First-principles data

Crystal & Space group & Functional & G0W0 electron lifetime at 2 eV [fs] & G0W0 electron inelastic mean free path at 2 eV [nm] & G0W0 electron inelastic mean free path at 5 eV [nm] & G0W0 quasiparticle lifetime of holes 2 eV below the Fermi level [fs] & Hole λ$_{inel}$ (2 eV, G₀W₀) [nm] \\
\hline
BaAuP & P63/mmc & G0W0@r²SCAN & 13.9 & 6.1 & 1.9 & 12.4 & 4.6 \\
Heusler LiAg$_{2}$Sn & Fm$\bar{3}$m & G0W0@r²SCAN & 29.7 & 24.3 & 4.05 & 8.7 & 8.0 \\
Zr2Zn2Al & Cmmm & G0W0@r²SCAN & 6.0 & 2.6 & 0.8 & 3.9 & 1.9 \\
orthorhombic Y$_{4}$Co$_{3}$Cu & Pmm2 & G0W0@r²SCAN & 3.4 & 1.0 & 0.3 & 4.4 & 0.3 \\